Calculated properties

B2GP-PLYP-D3(BJ)//ωB97X-D3(BJ) gives the loss of CF3 from Nb(CF3)Cl4 to give NbCl4 in the gas phase (remark: not checked against measurements) a bond cleavage energy at 0 K of 1.54 eV.
CCSD(T)//ωB97X-D3(BJ) gives the gas-phase dissociation SnMe2(CF3) → SnMe(CF3) + CH3 (remark: not checked against measurements) a bond cleavage energy at 0 K of 1.57 eV.
ωB97M-V//ωB97X-D3(BJ) gives the gas-phase dissociation LaH(iPr)2 → LaH(iPr) + iPr (remark: not checked against measurements) a bond cleavage energy at 0 K of 2.58 eV.
B2GP-PLYP-D3(BJ)//ωB97X-D3(BJ) predicts that the gas-phase dissociation Pt(OH)(Me-amd) → Pt(Me-amd) + OH (Me-amd: N,N'-dimethylacetamidinato) (remark: not checked against measurements) has a bond cleavage energy at 0 K of 4.27 eV.
r2SCAN-D4//ωB97X-D3(BJ) gives gas-phase TaCl4(hfac) → TaCl4 + hfac (hfac: hexafluoroacetylacetonato) (remark: not checked against measurements) a bond cleavage energy at 0 K of 4.31 eV.
CCSD(T)//ωB97X-D3(BJ) gives the gas-phase dissociation BBr3(NHMe2) → BBr3 + HNMe2 (remark: not checked against measurements) a bond cleavage energy at 0 K of 1.54 eV.
CCSD(T)//ωB97X-D3(BJ) predicts that the gas-phase dissociation ZnCl2(SMe2) → ZnCl(SMe2) + Cl (remark: not checked against measurements) has a bond cleavage energy at 0 K of 4.64 eV.
r2SCAN-D4//ωB97X-D3(BJ) predicts that the gas-phase dissociation Hf(CF3)(NMe2)3 → Hf(NMe2)3 + CF3 (remark: not checked against measurements) has a bond cleavage energy at 0 K of 3.53 eV.
ωB97M-V//ωB97X-D3(BJ) gives the loss of NiPr2 from TeCl(NiPr2) to give TeCl in the gas phase (remark: not checked against measurements) a bond cleavage energy at 0 K of 1.96 eV.
CCSD(T)//ωB97X-D3(BJ) gives the gas-phase dissociation AuCl(PMe3) → Au(PMe3) + Cl (remark: not checked against measurements) a bond cleavage energy at 0 K of 4.62 eV.
r2SCAN-D4//ωB97X-D3(BJ) gives the gas-phase dissociation SbCl3(NHMe2) → SbCl2(NHMe2) + Cl (remark: not checked against measurements) a bond cleavage energy at 0 K of 3.51 eV.
CCSD(T)//ωB97X-D3(BJ) gives the gas-phase dissociation ZnCl2(NCMe) → ZnCl2 + MeCN (NCMe: acetonitrile) (remark: not checked against measurements) a bond cleavage energy at 0 K of 0.66 eV.
PBE0-D3(BJ)//ωB97X-D3(BJ) gives the gas-phase dissociation CoCp(CO)(OH2) → CoCp(CO) + H2O (remark: not checked against measurements; a ground state's spin is unsure) a bond cleavage energy at 0 K of 0.27 eV.
CCSD(T)//ωB97X-D3(BJ) predicts that the loss of CF3 from CF3CHFCF3 to give CF3CHF in the gas phase (parent molecule: 1,1,1,2,3,3,3-heptafluoropropane) (remark: not checked against measurements) has a bond cleavage energy at 0 K of 4.02 eV.
B2GP-PLYP-D3(BJ)//ωB97X-D3(BJ) gives the gas-phase dissociation WCl5(NHtBu) → WCl4(NHtBu) + Cl (remark: not checked against measurements) a bond cleavage energy at 0 K of 2.20 eV.
r2SCAN-D4//ωB97X-D3(BJ) gives the gas-phase dissociation ScCl2(NMe2) → ScCl2 + NMe2 (remark: not checked against measurements) a bond cleavage energy at 0 K of 3.82 eV.